Simulation summary

Compound, Symmetry, Case, Functional, Remark, Result
RbMgBi, "P4/nmm, tetragonal", -1.5% biaxial strain parallel to (110), B1WC, -, lowest zone-center optical phonon frequency (negative if imaginary) 53.23 1/cm
barium metaantimonate, "C2/m, monoclinic", -, HSE, doubtful, direction-averaged hole mass mh (harmonic mean) 2.664 m_e
CaZn2, Imma, -, GGA-PBEsol, -, λ 0.348; electron mean free path at 300 K 7.762 nm
BaSrPtGe, "R3m, rhombohedral", -, OFR2, -, heat of formation -0.74 eV/atom
PtAgBi₂, "P-3m1, trigonal", -, HSE, -, calculated band gap 0.00 eV
ordered Pd₂Si₀.₇₅Ge₀.₂₅, "I4mm, tetragonal", -, r2SCAN+SOC, -, V/N 14.8 A^3/atom
BaPdAs, P-6m2, -, HSE, -, heat of formation -1.10 eV/atom
BaCaMo2N2, P-4m2, -, HSE, doubtful: it includes the strain energy of another functional's geometry, heat of formation -0.14 eV/atom